{"compound": "tantalum tungsten molybdenum selenide Ta2WMoSe8", "space_group": "No. 1", "method": "HSE12", "remark": "doubtful: the cells may differ in a second way, such as a distortion that only some of them made, so their differences needn't come from the stated change", "density of states within about 0.4 eV of the Fermi energy [states/eV per atom]": 0.291}
{"compound": "Ba3Sr3La2In8", "space_group": "I4/mmm", "method": "DFT (PBEsol)", "density of states within about 0.4 eV of the Fermi energy [states/eV per atom]": 0.689, "modulus of rigidity (Hill average) [GPa]": 18.13, "E_VRH [GPa]": 46.06, "maximum zone-centre phonon frequency ω_max of the modelled cell [cm^-1]": 131.8, "νH": 0.271, "polycrystalline longitudinal sound velocity [km/s]": 3.133}
{"compound": "LiO2Cl", "system": "Br substituting for Cl in a sheet, 1 in 8", "method": "HSEsol", "computed max. energy gap near EF [eV]": 4.809, "computed occupied-unoccupied gap [eV]": 4.809}
{"compound": "Ca3PBrCl2", "space_group": "No. 123", "method": "DFT (PBEsol)", "volume [Å³/atom]": 26}
{"compound": "strontium tin iodide Sr2SnI6", "space_group": "No. 166", "system": "point defect H_i (q = 0), simulation box of 36 atoms", "method": "DFT (LDA)", "remark": "doubtful", "computed max. energy gap near EF [eV]": 0.578}
{"compound": "Mg-Zr-Ti compound MgZr3Ti2", "space_group": "No. 123", "system": "point defect Zr_Mg (q = 0), 24-atom supercell, elemental reference states", "method": "PET-OMAD-S (machine-learned potential)", "energy of formation [eV]": 0.4}
{"compound": "barium palladium indium germanide BaPd2InGe", "space_group": "No. 129", "method": "PET-OMAD-S (machine-learned potential)", "lowest ω_opt(Γ) (< 0 if imaginary) [cm^-1]": 32.29}
{"compound": "Fe-Co-Pt-Ni compound Fe2Co2PtNi", "space_group": "No. 164", "system": "(10-10) surface plane, 14.0 Å thin film", "method": "HSEsol", "magnetization M [μB/atom]": 1.9}
{"compound": "stannite Cu2HgSnS4", "system": "point defect Mo_Hg, sublattice concentration 1/4", "method": "rMS-RPBEl", "remark": "doubtful: the moment doesn't fit the electron count, so bands are partly filled on this k-mesh", "total spin magnetic moment of the cell [Bohr magnetons]": 1.103, "largest on-site spin moment [Bohr magnetons]": 0.819}
{"compound": "tungsten molybdenum vanadium telluride W2MoVTe8", "space_group": "No. 156", "system": "point defect Bi_Te (site 3 of 8), sublattice concentration 1/24", "method": "SCAN+rVV10", "total spin magnetic moment of the cell [Bohr magnetons]": 4, "largest on-site spin moment [Bohr magnetons]": 1.539}
{"compound": "Ca-La-Ru compound CaLa2Ru", "space_group": "No. 12", "method": "DFT (r2SCAN)", "minimum nearest-neighbour distance [angstrom]": 2.669}
{"compound": "calcium zirconium lead oxide Ca2ZrPbO6", "space_group": "No. 146", "method": "hybrid DFT (HSE06)", "computed max. energy gap near EF [eV]": 4.139, "computed occupied-unoccupied gap [eV]": 4.139}
{"compound": "o-HfO2", "space_group": "No. 29", "system": "point defect Ca_Hf, sublattice concentration 1/8", "method": "DFT (PBEsol)", "ΔE_sub [eV]": 6.2}
{"compound": "Rh3Cu5", "space_group": "R-3m", "system": "neutral Cu vacancy (site 3 of 3), 32-atom cell", "method": "DFT (r2SCAN)", "density of states within about 0.4 eV of the Fermi energy [states/eV per atom]": 0.912}
{"compound": "Pd-Ni-Sn compound PdNiSn2", "space_group": "No. 164", "system": "(11-20) surface plane, 8.0 Å thin film", "method": "optB86b-vdW", "density of states within about 0.2 eV of the Fermi energy [states/eV per atom]": 0.646}
{"compound": "Pt-Ga-Sn compound Pt4GaSn", "space_group": "No. 123", "system": "(101) surface plane, 13.7 Å thin film", "method": "HSE03", "remark": "doubtful", "density of states within about 0.2 eV of the Fermi energy [states/eV per atom]": 0.370}
{"compound": "TaMo3Se7Te", "space_group": "No. 156", "system": "point defect Br_Te, sublattice concentration 1/4", "method": "DFT (LDA)", "remark": "doubtful: it includes the strain energy of another functional's geometry", "ΔE_sub [eV]": -0.7}
{"compound": "Hf-Co-Ga compound Hf3Co3Ga", "space_group": "No. 63", "system": "point defect V_Hf (q = 0) (6-fold site), simulation box of 42 atoms", "method": "HISS", "density of states within about 0.4 eV of the Fermi energy [states/eV per atom]": 0.442}
{"compound": "Au-Cu-Sn compound Au2CuSn3", "space_group": "No. 149", "system": "point defect Cu_Au (q = 0) (next to 2 Cu and 6 Sn), 36-atom supercell, elemental reference states", "method": "DFT (r2SCAN)", "energy of formation [eV]": 0.3}
{"compound": "Mn-Fe-Co-Ni compound MnFe2Co3Ni6", "space_group": "No. 10", "method": "DFT (r2SCAN)", "density of states within about 0.4 eV of the Fermi energy [states/eV per atom]": 0.686, "spin polarisation near the Fermi level [%]": -54.48, "largest on-site spin moment [Bohr magnetons]": 3.495}
{"compound": "Y2ZnAl", "space_group": "Fm-3m", "system": "(110) surface, 12.6 Å film", "method": "DFT (r2SCAN)", "computed band gap [eV]": 0.0}
{"compound": "rubidium silver oxide RbAgO2", "space_group": "No. 63", "system": "(100) surface plane, 7.0 Å thin film", "method": "hybrid DFT (HSE06)", "electron affinity (EA) [eV]": 2.8}
{"compound": "copper silver bismuth fluoride CuAgBiF8", "space_group": "No. 8", "method": "rev-vdW-DF2", "remark": "doubtful: the cell and its end members may not have kept one structure", "E_mix (ref. Ag2BiF8 and Cu2BiF8, both C2/m) [meV/atom]": 7.511}
{"compound": "potassium sodium zinc oxide KNaZnO2", "space_group": "No. 15", "system": "(001) surface plane, 4.4 Å thin film", "method": "DFT (r2SCAN)", "surface energy σ [J/m2]": 0.5}